DFT results

In(101) [I4/mmm]/Sr3V2O8(0001) [R-3m] interface | r2SCAN+rVV10 with HSE06 band edges (remark: this method failed a lab check: a barrier's change between two metals on one substrate) | electron barrier: 1.70 eV | hole barrier: 3.53 eV
Pnma CaTiO3(001) on P42/mnm MgF2(100) | r2SCAN+rVV10 | work of separation: 1.64 J/m² | shortest distance across: 2.00 Å | interface dipole: -1.91 eV